- BaGa2Te2Se2 [Cccm]: r2SCAN+rVV10 E_form -1.1 eV per atom